Calculated properties

With r2SCAN, we obtain for AgZn<sub>2</sub>AlSe<sub>4</sub> (I-42m, No. 121) an Al–Se nearest-neighbor distance of 2.40 Å, a Zn–Se nearest-neighbor distance of 2.47 Å and an Ag–Se nearest-neighbor distance of 2.63 Å.
Calculations on brownmillerite Sr<sub>2</sub>Co<sub>2</sub>O<sub>5</sub> (Ima2, No. 46) with r2SCAN+U yield a Co–O nearest-neighbor distance of 1.81 Å and a Sr–O nearest-neighbor distance of 2.43 Å.
With r2SCAN, we obtain for InGa<sub>7</sub>O<sub>12</sub> (P-1, No. 2) a Ga–O nearest-neighbor distance of 1.83 Å and an In–O nearest-neighbor distance of 2.10 Å.
With r2SCAN+rVV10, we obtain for GdI2Br (C2/m) a Gd–Br nearest-neighbor distance of 2.83 Å and a Gd–I nearest-neighbor distance of 3.05 Å.
Calculations on MoSi2-type Ti<sub>2</sub>Zn (I4/mmm, No. 139) with r2SCAN yield a Ti–Zn nearest-neighbor distance of 2.75 Å.
With r2SCAN+rVV10, we obtain for Ba<sub>2</sub>GeAs<sub>2</sub> (P2<sub>1</sub>/c, No. 14) a Ge–As nearest-neighbor distance of 2.39 Å and a Ba–As nearest-neighbor distance of 3.27 Å.
Calculations on RhBi<sub>3</sub> (Cmcm, No. 63) with r2SCAN+rVV10 yield a Rh–Bi nearest-neighbor distance of 2.78 Å.
With r2SCAN, we obtain for beta-hafnium oxyphosphate a P–O nearest-neighbor distance of 1.50 Å and a Hf–O nearest-neighbor distance of 1.93 Å.
With r2SCAN+rVV10, we obtain for CaHgI4 (#10) a Hg–I nearest-neighbor distance of 3.02 Å and a Ca–I nearest-neighbor distance of 3.10 Å.
With r2SCAN+U+rVV10, we obtain for InVI<sub>4</sub> (C2/m, No. 12) a V–I nearest-neighbor distance of 2.85 Å and an In–I nearest-neighbor distance of 3.10 Å.
Calculations on shandite (Ni<sub>3</sub>Pb<sub>2</sub>S<sub>2</sub>) with r2SCAN yield a Ni–S nearest-neighbor distance of 2.17 Å and a Ni–Pb nearest-neighbor distance of 2.79 Å.
With r2SCAN, we obtain for MgTi3V5O16 (P1) a V–O nearest-neighbor distance of 1.77 Å, a Ti–O nearest-neighbor distance of 1.82 Å and a Mg–O nearest-neighbor distance of 1.95 Å.
With r2SCAN+rVV10, we obtain for In<sub>2</sub>ZrI<sub>6</sub> (R-3, No. 148) a Zr–I nearest-neighbor distance of 2.87 Å and an In–I nearest-neighbor distance of 3.39 Å.
With r2SCAN, we obtain for CuNiF<sub>5</sub> (P-1, No. 2) a Cu–F nearest-neighbor distance of 1.82 Å and a Ni–F nearest-neighbor distance of 1.85 Å.
Calculations on PtAu (P-3m1, No. 164) with r2SCAN yield a nearest-neighbour Au–Au distance of 2.80 Å and a nearest-neighbour Pt–Pt distance of 2.80 Å.
Calculations on C9H6O8Pb2 (P-1) with r2SCAN+rVV10 yield a H–O nearest-neighbor distance of 0.98 Å, a H–C nearest-neighbor distance of 1.08 Å, a C–O nearest-neighbor distance of 1.25 Å, a nearest-neighbour C–C distance of 1.39 Å and a Pb–O nearest-neighbor distance of 2.35 Å.
With r2SCAN+rVV10, we obtain for Bi<sub>3</sub>As (R3m, No. 160) a Bi–As nearest-neighbor distance of 2.85 Å and a nearest-neighbour Bi–Bi distance of 3.03 Å.
With r2SCAN, we obtain for dititanium trisulfide (Ti<sub>2</sub>S<sub>3</sub>) (C2/m, No. 12) a Ti–S nearest-neighbor distance of 2.40 Å.
Calculations on AgIn<sub>3</sub>P<sub>2</sub>Se<sub>2</sub> (P-4m2, No. 115) with r2SCAN+rVV10 yield an In–P nearest-neighbor distance of 2.55 Å, an In–Se nearest-neighbor distance of 2.61 Å and an Ag–Se nearest-neighbor distance of 2.63 Å.
Calculations on Sr<sub>4</sub>Ni (Cmce, No. 64) with r2SCAN+rVV10 yield a Sr–Ni nearest-neighbor distance of 2.91 Å.
Calculations on Zr<sub>8</sub>Co<sub>2</sub>N (C2/m, No. 12) with r2SCAN yield a Zr–N nearest-neighbor distance of 2.24 Å and a Zr–Co nearest-neighbor distance of 2.56 Å.
With r2SCAN, we obtain for protactinium diphosphide (PaP<sub>2</sub>) (P4/nmm, No. 129) a nearest-neighbour P–P distance of 2.73 Å and a Pa–P nearest-neighbor distance of 2.81 Å.
Calculations on Ba4N2F (R-3m) with r2SCAN+rVV10 yield a Ba–N nearest-neighbor distance of 2.72 Å and a Ba–F nearest-neighbor distance of 2.89 Å.
Calculations on InCrSe<sub>3</sub> (Cmc2<sub>1</sub>, No. 36) with r2SCAN+rVV10 yield an In–Se nearest-neighbor distance of 2.53 Å and a Cr–Se nearest-neighbor distance of 2.55 Å.